crystal, space group, functional, remark, result, measured
Sr₂MnBiO₆, "Fm-3m, No. 225", PBE+U, -, magnetization M 0.00 Bohr magnetons per atom, -
NiAs-type molybdenum mononitride, "P6₃/mmc, No. 194", PET-OMAD-S (machine-learned potential), doubtful: it includes the strain energy of another functional's geometry, formation energy -0.62 eV atom⁻¹, "MoN (phase not stated): formation enthalpy -17 kcal/mol, or -0.369 eV/atom"
t-tellurium, -, PBE+D3(BJ), -, minimum optical phonon frequency ω_min at the Γ point (imaginary modes negative) 80.94 1/cm, -
HgZnS₂, "P3m1, No. 156", Stillinger-Weber (force field), without LO-TO splitting, ω_max(Γ) 450 1/cm, -